Simulation summary

Task: estimate the HSE06 + Boltzmann transport with a constant mean free path result for Zr$_3$As$_2$ (space group Pnma) (r2SCAN structure, axes b < c < a) (remark: not checked against measurements).
Answer: orbital MR (B ⊥ I, Bλ = 100 T nm, three-axis average) 5.1 %, orbital MR (B ⊥ I, Bλ = 1000 T nm, three-axis average) 100 %, ordinary (orbital) longitudinal magnetoresistance averaged over three axes at a field–mean-free-path product of 100 T nm 2.1 % and ordinary (orbital) longitudinal magnetoresistance averaged over three axes at a field–mean-free-path product of 1000 T nm 27 %

Q: What does r2SCAN + Boltzmann transport with a constant mean free path give for MgIn$_3$ (space group Pm-3m) (r2SCAN structure) (remark: not checked against measurements)?
A: The orbital MR (B ⊥ I, Bλ = 100 T nm, three-axis average) is 1.7 %, the orbital MR (B ⊥ I, Bλ = 1000 T nm, three-axis average) is 42 %, the ordinary (orbital) longitudinal magnetoresistance averaged over three axes at a field–mean-free-path product of 100 T nm is 0.77 % and the ordinary (orbital) longitudinal magnetoresistance averaged over three axes at a field–mean-free-path product of 1000 T nm is 14 %.

Q: What does HSE06 + Boltzmann transport with a constant mean free path give for CaPd$_2$Si$_2$ (space group I4/mmm) (r2SCAN structure) (remark: not checked against measurements)?
A: The orbital MR (B ⊥ I, Bλ = 100 T nm, three-axis average) is 1.2 %, the orbital MR (B ⊥ I, Bλ = 1000 T nm, three-axis average) is 35 %, the ordinary (orbital) longitudinal magnetoresistance averaged over three axes at a field–mean-free-path product of 100 T nm is 0.69 % and the ordinary (orbital) longitudinal magnetoresistance averaged over three axes at a field–mean-free-path product of 1000 T nm is 19 %.

Task: estimate the r2SCAN + Boltzmann transport with a constant mean free path result for SrAg2Si2 (space group I4/mmm) (r2SCAN structure) (remark: not checked against measurements).
Answer: orbital MR (B ⊥ I, Bλ = 100 T nm, three-axis average) 0.44 %, orbital MR (B ⊥ I, Bλ = 1000 T nm, three-axis average) 19 %, ordinary (orbital) longitudinal magnetoresistance averaged over three axes at a field–mean-free-path product of 100 T nm 0.25 % and ordinary (orbital) longitudinal magnetoresistance averaged over three axes at a field–mean-free-path product of 1000 T nm 12 %